Simulation summary

CuAu-ordered GaAs0.5P0.5, 1 + 1 superlattice by PBE => cell volume per atom 22.2 A^3/atom